First-principles data

Q: What does r²SCAN give for N trapped at a vacancy of Mo in Mo2C (Pbcn) (remark: not checked against measurements; the lowest interstitial has a host atom off its site, which may take a high barrier to reach; in the undisturbed crystal it would dissolve less, bind to vacancies more strongly and perhaps move faster)?
A: The log₁₀(N_vac/N_host) for a trapped N fraction of 0.5 at T = 100 °C is -13.7, the log₁₀(N_vac/N_host) for a trapped N fraction of 0.5 at T = 400 °C is -7.6 and the log₁₀(N_vac/N_host) for a trapped N fraction of 0.5 at T = 800 °C is -4.8.

Q: What does RPBE on rescaled r2SCAN geometries give for N trapped at a vacancy of Ta in Ta2C (P-3m1) (remark: not checked against measurements)?
A: The log₁₀(N_vac/N_host) for a trapped N fraction of 0.5 at T = 100 °C is -17.9, the log₁₀(N_vac/N_host) for a trapped N fraction of 0.5 at T = 400 °C is -10.3 and the log₁₀(N_vac/N_host) for a trapped N fraction of 0.5 at T = 800 °C is -6.8.